DFT results

When the neutral point defect Si_Fe (14-fold site) in trigonal Fe₆BSi₂ [P31m] (27-atom cell, from the pure elements) is calculated with DFT (PBEsol), the defect formation energy is 0.40 eV.
When a neutral Ge vacancy (site 4 of 4) in Ge3Si2 [I-4m2] (30-atom cell, Ge-rich) is calculated with SevenNet-0 (machine-learned potential), the defect formation energy is 2.27 eV.
We ran PET-OMat-S (machine-learned potential) on the neutral point defect Ca_Pt (next to 6 Ca and 3 Ge) in trigonal CaPtGe [P31m] (27-atom cell, from the pure elements) and found that its defect formation energy is 2.95 eV.
We ran SevenNet-l3i5 (machine-learned potential) on the neutral point defect V_O in tetragonal La₂Y₂Sn₂O [I4/mmm] (35-atom cell, from the pure elements) and found that its defect formation energy is 5.83 eV.
When the neutral point defect V_La in rhombohedral La₂RuZn₃ [R3̄m] (24-atom cell, from the pure elements) is calculated with DFT (PBEsol), the defect formation energy is 1.18 eV.
We ran hybrid DFT (HSE06) on the neutral point defect Si_Ni (4-fold site) in tetragonal La₂Ni₃ZnSi₄ [P4̄m2] (30-atom cell, from the pure elements) (remark: doubtful: it includes the strain energy of another functional's geometry) and found that its defect formation energy is 0.25 eV.
We ran DFT (PBEsol) on the neutral point defect Ti_Si (next to 4 Si, 2 Ta and 2 Ti) in orthorhombic ordered Zr₀.₅Ti₀.₅TaSi₄ [Amm2] (36-atom cell, from the pure elements) (remark: doubtful: it relaxed to a cell whose proportions differ from the given one's by over 8%) and found that its defect formation energy is 0.41 eV.
When the neutral point defect V_Pt (next to 4 Mg and 8 Pt) in tetragonal MgPt₆Al [P4/mmm] (32-atom cell, from the pure elements) is calculated with r2SCAN+SOC, the defect formation energy is 1.93 eV.
We ran DFT (r2SCAN) on a neutral As vacancy (site 4 of 4) in In7N2PAs4 [Imm2] (28-atom cell, from the pure elements) and found that its defect formation energy is 2.12 eV.
When a neutral Te vacancy in SrAg2Te2 [P-3m1] (45-atom cell, from the pure elements) is calculated with PET-MAD-S 1.6 (machine-learned potential), the defect formation energy is 2.75 eV.
When the neutral point defect V_Br (site 2 of 2) in rhombohedral Na₂CdSnBr₆ [R3] (30-atom cell, from the pure elements) is calculated with DFT-LDA (remark: doubtful: it includes the strain energy of another functional's geometry), the defect formation energy is 3.23 eV.
We ran DFT (PBEsol) on the neutral point defect V_Ca (next to 3 Al and 4 Si) in orthorhombic Ca₄Al₃Si [Pmm2] (32-atom cell, from the pure elements) and found that its defect formation energy is 2.67 eV.
We ran DFT (PBEsol) on the neutral point defect V_Mg in rhombohedral SrMgPdZn [R3m] (32-atom cell, from the pure elements) and found that its defect formation energy is 1.20 eV.
When a neutral As interstitial in Ga7P3As3Sb [Cm] (42-atom cell, from the pure elements) is calculated with PET-OMat-S+D3(BJ) (machine-learned potential), the defect formation energy is 2.55 eV.
When a neutral Al-on-P antisite (site 2 of 3) in InAlB2P4 [Pmm2] (32-atom cell, from the pure elements) is calculated with revTPSS (remark: doubtful: it includes the strain energy of another functional's geometry), the defect formation energy is 1.10 eV.
When the neutral point defect V_Nb in tetragonal ScNbSi [I4/mmm] (30-atom cell, from the pure elements) is calculated with DFT (r2SCAN), the defect formation energy is 1.91 eV.
We ran DFT (r2SCAN) on the neutral point defect V_Al in orthorhombic ordered In₀.₅Ga₀.₂₅Al₀.₂₅N [Amm2] (32-atom cell, from the pure elements) (remark: doubtful: the cell, or its vacuum, may be too small for this result) and found that its defect formation energy is 8.72 eV.
We ran DFT (r2SCAN) on a neutral C vacancy (next to 6 Nb) in TaNbC2 [R-3m] (32-atom cell, from the pure elements) and found that its defect formation energy is 0.47 eV.
We ran hybrid DFT (HSE06) on a neutral Hf-on-Ru antisite in HfRu3C [Pm-3m] (40-atom cell, from the pure elements) (remark: doubtful: it includes the strain energy of another functional's geometry) and found that its defect formation energy is 1.45 eV.
We ran hybrid DFT (HSE06) on a neutral W vacancy (next to 2 Ti and 6 W) in TiW7 [Im-3m] (32-atom cell, W-rich) (remark: doubtful: it includes the strain energy of another functional's geometry) and found that its defect formation energy is 4.44 eV.
We ran hybrid DFT (HSE06) on a neutral F vacancy in Li2TiF6 [P-31m] (27-atom cell, from the pure elements) (remark: doubtful: it includes the strain energy of another functional's geometry) and found that its defect formation energy is 4.95 eV.
When the neutral point defect Ti_Ga (next to 1 Cu, 3 Ga and 7 Ti) in monoclinic Ti₃CuGa₃ [C2/m] (42-atom cell, from the pure elements) is calculated with r2SCAN+SOC (remark: doubtful: it includes the strain energy of another functional's geometry), the defect formation energy is 1.48 eV.
We ran DFT (r2SCAN) on the neutral point defect V_Ti in orthorhombic TiMoPd₆ [Pmm2] (32-atom cell, from the pure elements) and found that its defect formation energy is 3.49 eV.
When a neutral O vacancy (4-fold site) in ZnSiO3 [Pnma] (40-atom cell, from the pure elements) is calculated with r2SCAN+D3(BJ), the defect formation energy is 6.06 eV.
When a neutral Na vacancy (site 2 of 2) in Na2LaTlI6 [R3] (30-atom cell, from the pure elements) is calculated with DFT (PBEsol), the defect formation energy is 3.17 eV.
When a neutral In vacancy in AgHg2InSe4 [I-42m] (32-atom cell, from the pure elements) is calculated with DFT (PBEsol), the defect formation energy is 3.35 eV.
We ran DFT (r2SCAN) on the neutral point defect V_La in tetragonal CaMgLaAg [P4mm] (32-atom cell, from the pure elements) and found that its defect formation energy is 1.39 eV.
We ran PET-OMAD-S+D3(BJ) (machine-learned potential) on the neutral point defect V_S (next to 2 Hf and 1 Pt) in monoclinic HfPt₄S₄Se₆ [C2/m] (30-atom cell, from the pure elements) and found that its defect formation energy is 2.37 eV.
When a neutral Zr vacancy in HfZrO4 [I41/amd] (24-atom cell, from the pure elements) is calculated with PET-OMat-S (machine-learned potential), the defect formation energy is 15.56 eV.
When the neutral point defect Cᵢ in tetragonal VCuGa₂ [P4/mmm] (32-atom cell, from the pure elements) is calculated with DFT (PBEsol), the defect formation energy is 1.54 eV.
When the neutral point defect Zr_Hf in rhombohedral HfZr₂MoC₄ [R3m] (32-atom cell, from the pure elements) is calculated with r2SCAN+SOC (remark: doubtful: the cells may differ in a second way, such as a distortion that only some of them made, so their differences needn't come from the stated change), the defect formation energy is 0.04 eV.
When the neutral point defect V_Al in triclinic ordered In₀.₇₅Al₀.₂₅As₀.₅Sb₀.₅ [P1] (32-atom cell, from the pure elements) is calculated with hybrid DFT (HSE06) (remark: doubtful: it includes the strain energy of another functional's geometry), the defect formation energy is 3.93 eV.